First-principles data

crystal  system  method  remark  result
(100) face of bare copper  ordered monolayer of the phosphonic acid C18H39O3P (R-PO(OH)2 → RPO3H* + ½ H2, R = octadecyl)  BEEF-vdW on rev-vdW-DF2 geometries  this kind of calculation missed its lab check; at one density or more, a proton has passed between the heads, so the equation gives their average form  surface coverage that minimizes the energy per molecule (out of 3.94, 4.51 and 5.26) 4.51 molecules/nm²
(-111) face of bare monoclinic HfO2  ordered monolayer of the carboxylic acid C12H24O2 (R-COOH → RCOO* + H*, R = undecyl, H* on a surface anion)  BEEF-vdW on rev-vdW-DF2 geometries  this kind of calculation missed its lab check  packing density with the lower energy per molecule (2.29 vs. 4.58) 2.29 molecules/nm²
alpha-phase Al2O3 with a clean exposed (0001) plane  ordered monolayer of the carboxylic acid C19H38O2 (R-COOH → RCOO* + H*, R = octadecyl, H* on a surface anion)  r2SCAN+rVV10 on rev-vdW-DF2 geometries  this kind of calculation missed its lab check; at one density or more, a surface atom has sunk, which raises the work function, and another form may be as low  surface coverage that minimizes the energy per molecule (out of 2.56, 3.41 and 5.11) 3.41 molecules/nm²
bare W(110)  ordered monolayer of the phosphonic acid C10H6F17O3P (R-PO(OH)2 → RPO3* + H2, R = 1H,1H,2H,2H-perfluorodecyl)  optB88-vdW on rev-vdW-DF2 geometries  this kind of calculation missed its lab check  surface coverage that minimizes the energy per molecule (out of 2.36, 2.83 and 3.54) 3.54 molecules/nm²